Simulation summary

## cubic Cr₂OsN₄ (No. 227)
r2SCAN meta-GGA results
ΔHf: -0.18 eV atom⁻¹

## orthorhombic strontium germanate (SrGeO₃) (No. 19)
DFT (PBE) results
ΔHf: -2.27 eV atom⁻¹